Computed values

With r²SCAN, we obtain for CsY$_{3}$Zn$_{4}$Te$_{2}$ [R3m] a mass per unit volume of 5.48 g/cm³, a cohesive energy of 3.25 eV per atom and a Fermi-level density of states of 0.358 per eV per atom.
Calculations on LiMgBN2 [I-4m2] with HSE yield a V/N of 12.6 Å^3/atom.
With r²SCAN, we obtain for ScReC$_{2}$ [R3m] a V/N of 10.9 Å^3/atom.
Calculations on NaPd [P$\bar{6}$m2] with r²SCAN yield a mass per unit volume of 6.27 g/cm³, an energy above the convex hull of competing phases of 72 meV/atom, a cohesive energy of 2.65 eV per atom and a Fermi-level density of states of 0.30 per eV per atom.
With r²SCAN, we obtain for LaRh$_{2}$Ge$_{7}$ [Cmmm] a magnetization M of 0.00 μB per atom.
Calculations on Pb$_{2}$TmSbO$_{6}$ [C2/c] with r²SCAN yield a mass per unit volume of 9.41 g/cm³ and an energy above the convex hull of competing phases of 17 meV/atom.
Calculations on LiMn2O3(OH)3 [Cm] with r2SCAN+rVV10 yield a mass per unit volume of 3.68 g/cm³, an energy above the convex hull of competing phases of -1 meV/atom and a cohesive energy of 4.47 eV per atom.
Calculations on AcNi$_{2}$ [Fd$\bar{3}$m] with r²SCAN yield a ΔE$_{f}$ of -0.07 eV per atom.